First-principles data

We ran PET-OMat-S (machine-learned potential) on Cu<sub>8</sub>RhNi (space group P2/m) and found that its shear modulus (Hill average) is 59.36 GPa, its Young's modulus (Hill average) is 158.2 GPa, its highest zone-centre vibration of the computed cell is 257.1 cm⁻¹, its energy of mixing from NiCu4 and RhCu4 in the R-3m structure is -3.844 meV/atom, its Poisson's ratio (Hill average) is 0.332 and its longitudinal speed of sound in a polycrystal is 5.040 km/s.

We ran DFT-HSE06 on Ru<sub>5</sub>V<sub>2</sub>W (space group Fmm2) and found that its computed band gap is 0.00 eV.